YScSb2 (space group R-3m, No. 166) by r2SCAN+SOC => density of states within about 0.4 eV of the Fermi energy 0.145 states/eV per atom
LaRh2Si2N (space group I4/mmm, No. 139), N-site F (F_{N}), sublattice concentration 1/5 by HSE06 hybrid DFT => density of states within about 0.4 eV of the Fermi energy 0.242 states/eV per atom
Cu3Au-type PtCu3 by mTASK => density of states within about 0.4 eV of the Fermi energy 0.426 states/eV per atom
Ti2Ru (space group Cmcm, No. 63) by r2SCAN+D3(BJ)-ATM => density of states within about 0.4 eV of the Fermi energy 0.719 states/eV per atom
MoBiO4 (space group Pnc2) by HSE06 hybrid DFT => density of states within about 0.4 eV of the Fermi energy 0.013 states/eV per atom, largest on-site spin moment 0.555 Bohr magnetons
Zr2Ir3PtSi4 (space group P-4m2, No. 115) by r2SCAN+rVV10 => density of states within about 0.4 eV of the Fermi energy 0.361 states/eV per atom
famatinite-type Cu3AsSe4, Cu-site vanadium (site 2 of 2), 16.7% V doping by DFT (PBEsol) (remark: doubtful: the average over energy may be far from the value at the Fermi level itself, and can even change the other way) => density of states within about 0.4 eV of the Fermi energy 0.368 states/eV per atom
Sc2PdCu (space group Fm-3m, No. 225), neutral Pd vacancy (V_{Pd}), cell size N_atoms = 32 by HSE12 => density of states within about 0.4 eV of the Fermi energy 0.505 states/eV per atom
La2Ir3Ga (space group R-3m, No. 166), Ir-site Pt (Pt_{Ir}), sublattice concentration 1/12 by BEEF-vdW => density of states within about 0.4 eV of the Fermi energy 0.557 states/eV per atom
Ca2PdZn4Si3 (space group P-4m2), Ag substituting for Zn (site 1 of 3), 1 in 12 by EV93 => density of states within about 0.4 eV of the Fermi energy 0.329 states/eV per atom
TaMnRh6 (space group P4/mmm, No. 123), Ta-site Hf (Hf_{Ta}), sublattice concentration 1/4 by DFT (PBEsol) => density of states within about 0.4 eV of the Fermi energy 0.959 states/eV per atom, spin polarisation near the Fermi level 23.80 %, cell spin magnetic moment 10.64 Bohr magnetons, largest on-site spin moment 3.138 Bohr magnetons
Sr2Sc2Bi2S (space group I4/mmm) by OFR2 => density of states within about 0.4 eV of the Fermi energy 0.985 states/eV per atom
B20 NiSi by r2SCAN meta-GGA => density of states within about 0.4 eV of the Fermi energy 0.327 states/eV per atom
NiAl (space group I4_1/amd, No. 141) by SOGGA => density of states within about 0.4 eV of the Fermi energy 0.279 states/eV per atom
Sc5Pd4Ge6 (space group C2/m, No. 12) by DFT (PBEsol) => density of states within about 0.4 eV of the Fermi energy 0.345 states/eV per atom
Ti2S3 (space group R-3, No. 148), Ti-site Sn (Sn_{Ti}) (site 2 of 3), sublattice concentration 1/12 by HSE06 hybrid DFT => density of states within about 0.4 eV of the Fermi energy 0.363 states/eV per atom
HfPtNiZn (space group I-4m2, No. 119), neutral Ni-on-Pt antisite defect (Ni_{Pt}), cell size N_atoms = 32 by HSE12 => density of states within about 0.4 eV of the Fermi energy 0.250 states/eV per atom
MgZnAl (space group P31m), neutral Al-on-Zn antisite (next to 3 Al and 6 Mg), 27-atom cell by LAK => density of states within about 0.4 eV of the Fermi energy 0.296 states/eV per atom
ScRhPtSn (space group I-4m2), Co substituting for Rh, 1 in 8 by HISS => density of states within about 0.4 eV of the Fermi energy 0.222 states/eV per atom, spin polarisation near the Fermi level 2.72 %, cell spin magnetic moment 1.962 Bohr magnetons, largest on-site spin moment 1.891 Bohr magnetons
CuMo7N8 (space group P3m1, No. 156), closely spaced dopants by vdW-DF3-opt1 => density of states within about 0.4 eV of the Fermi energy 0.380 states/eV per atom
HfW2TiO8 (space group Imm2), neutral O vacancy (site 1 of 4), 36-atom cell by DFT (PBEsol) (remark: doubtful: the cell isn't fully relaxed) => density of states within about 0.4 eV of the Fermi energy 0.407 states/eV per atom
Y2Ir3Si5 (space group C2/c), Pb substituting for Si (site 1 of 3), 1 in 20 by r2SCAN meta-GGA => density of states within about 0.4 eV of the Fermi energy 0.315 states/eV per atom
VMo (space group Pm-3m, No. 221), vanadium-site Nb (Nb_{V}), sublattice concentration 1/16 by r2SCAN meta-GGA => density of states within about 0.4 eV of the Fermi energy 0.806 states/eV per atom
AuNiSb (space group F-43m, No. 216), neutral Au vacancy (V_{Au}), cell size N_atoms = 24 by r2SCAN meta-GGA => density of states within about 0.4 eV of the Fermi energy 0.566 states/eV per atom